First-principles data

## Ag3Br9Os [Cc]
r2SCAN+rVV10 results
ΔEf: -0.27 eV per atom

## ZnAl4O7 [C2/c]
r2SCAN shifted to the HSE06 gap results
lowest photon energy with direct absorption coefficient α_dir ≥ 1 μm⁻¹: 5.95 eV
theoretical absorption threshold measured from the band-gap energy: 0.10 eV
lowest photon energy with direct absorption coefficient α_dir ≥ 10 μm⁻¹: 7.11 eV
direct-transition absorption coefficient α(589 nm): 0.00 per μm
ideal PCE at 0.5 μm absorber thickness (direct transitions only): 0.0 %

## La3HfBi5 [P63/mcm]
r2SCAN+rVV10 results
stiffness coefficient c11: 106 GPa
stiffness coefficient c12: 44.3 GPa
stiffness coefficient c13: 33.0 GPa
stiffness coefficient c33: 113 GPa
stiffness coefficient c44: 31.1 GPa

## AsIrPd [P4/nmm]
r²SCAN results
N_5d(EF) of Ir in states/(eV·Ir atom): 0.11
N_4d(EF) of Pd in states/(eV·Pd atom): 0.13
N_4s(EF) of As in states/(eV·As atom): 0.020
N_4p(EF) of As in states/(eV·As atom): 0.089

## ordered Pd2Sn0.5Si0.5 [Pnma]
r²SCAN results
density of states at the Fermi level with spin-orbit coupling: 0.20 per eV per atom

## NdPt3 [Pm-3m]
r²SCAN results
C_abs/V of a small sphere in water (400–700 nm): 8.7 μm²/μm³
C_abs/V of a small sphere in water (700–1350 nm): 5.8 μm²/μm³

## LaSSe [P4/nmm]
r²SCAN results
ρλ product along the least favorable axis: 738 ×10⁻¹⁶ Ω m²

## In12La4Rh [Im-3m]
r²SCAN results
reflectance at 450 nm: 62 %
reflectance at 550 nm: 65 %
reflectance at 633 nm: 65 %
reflectance at 650 nm: 65 %

## Ir7Ru5 [Cm]
r²SCAN results
ΔEf: -0.03 eV per atom

## Na2O8PWY [Ibca]
r²SCAN results
electron effective mass along a: 1.9 m₀
me* along b: 5.1 m₀
electron m* (∥ c): 13 m₀

## Ag8F6O [R-3]
r²SCAN results
ratio of bulk modulus to shear modulus: 13.6
vl: 3.40 km/s
vt: 0.88 km/s
average speed of sound: 1.00 km/s
Debye temperature: 121 K
minimum lattice thermal conductivity: 0.47 W/mK

## tavorite HLiMnO5P
r2SCAN+U shifted to the HSE06 gap results
theoretical absorption threshold measured from the band-gap energy: 0.52 eV
lowest photon energy with direct absorption coefficient α_dir ≥ 10 μm⁻¹: 3.90 eV
direct-transition absorption coefficient α(589 nm): 0.00 per μm
ideal PCE at 0.5 μm absorber thickness (direct transitions only): 4.2 %

## AgCuIn2Te4 [I-42m]
r2SCAN+rVV10 results
In 5p PDOS per atom integrated over occupied states: 1.7
Te 5s PDOS per atom integrated over occupied states: 1.7
Te 5s-band center vs. VBM (occupied states): -11.54 eV
Te 5p PDOS per atom integrated over occupied states: 4.5
Te 5p-band center vs. VBM (occupied states): -3.01 eV

## Ga3Hf3Nb2 [P63/mcm]
r²SCAN results
ρλ product along the least favorable axis: 36.1 ×10⁻¹⁶ Ω m²

## Rb2LaNpS4 [P2/m]
r2SCAN+rVV10 results
effective mass of electrons: 0.74 m₀

## NaPdPtO4 [Imma]
r²SCAN results
largest local spin moment inside an integration sphere: 0.53 μ_B
energy change from the most favourable altermagnetic order to the most favourable competing order: -13 meV per magnetic atom